DFT results

- HfNbIr2 (space group P4/mmm): r2SCAN meta-GGA R(450 nm) 57 %, R(550 nm) 52 %, R(633 nm) 49 %, R(650 nm) 48 %
- Mn3AlC2 (space group P63/mmc): r2SCAN meta-GGA R(450 nm) 50 %, R(550 nm) 51 %, R(633 nm) 51 %, R(650 nm) 51 %
- Sr2ScPd4Sb3 (space group P-4m2): r2SCAN meta-GGA R(450 nm) 39 %, R(550 nm) 42 %, R(633 nm) 45 %, R(650 nm) 45 %
- La12Ni6P (space group Im-3): r2SCAN meta-GGA R(450 nm) 51 %, R(550 nm) 53 %, R(633 nm) 55 %, R(650 nm) 56 %
- HfTa2AlC2 (space group P63/mmc): r2SCAN meta-GGA R(450 nm) 44 %, R(550 nm) 47 %, R(633 nm) 54 %, R(650 nm) 55 %
- BaNiIn6 (space group P4/mmm): r2SCAN meta-GGA R(450 nm) 61 %, R(550 nm) 62 %, R(633 nm) 57 %, R(650 nm) 56 %
- Sc4Pd3Ge (space group R-3m): r2SCAN meta-GGA R(450 nm) 33 %, R(550 nm) 36 %, R(633 nm) 46 %, R(650 nm) 48 %
- Mg2NiPdGe2 (space group Ibam): r2SCAN meta-GGA R(450 nm) 35 %, R(550 nm) 50 %, R(633 nm) 51 %, R(650 nm) 51 %